Simulation summary

Task: estimate the r2SCAN meta-GGA result for WC (P-6m2) (WC-type structure, under a constant hydrostatic pressure of 4 GPa, in tension along [2-1-10], other stresses relaxed, stress and strain counted from the hydrostatic state).
Answer: separation of the tungsten–carbon neighbours most extended by the load at 12.5% applied tensile strain 2.279 angstrom, separation of the tungsten–carbon neighbours most extended by the load at 15% applied tensile strain 2.297 angstrom, separation of the tungsten–carbon neighbours most extended by the load at 17.5% applied tensile strain 2.317 angstrom, separation of the tungsten–carbon neighbours most extended by the load at 20% applied tensile strain 2.338 angstrom, separation of the tungsten–carbon neighbours most extended by the load at 22.5% applied tensile strain 2.355 angstrom and separation of the tungsten–carbon neighbours most extended by the load at 25% applied tensile strain 2.372 angstrom